Simulation summary

O(2×1)/W(110) with threefold-hollow adsorption at θ_O = 0.5, surface W atom (bonded to O and 10 W, and to Si of the adsorbate; 1.1 Å below the adsorbate-free surface's top heavy atom) beside the adsorbed product of the step SiH3(NiPr2) → SiH3* + NiPr2*, coverage 0.88 per nm²; r2SCAN ΔSCF on r2SCAN+rVV10 geometries (remark: its lab check passed, but had no case like this; the product may have lower forms); W 4f7/2 core-level binding energy relative to E_F (calibrated against one experimental peak): 31.31 eV; W 4f7/2 chemical shift referenced to the substrate's own W 4f7/2 line: -0.08 eV; ΔBE_initial(W 4f7/2) vs. substrate peak: 0.05 eV; final-state contribution to the W 4f7/2 core-level shift relative to the substrate peak: -0.13 eV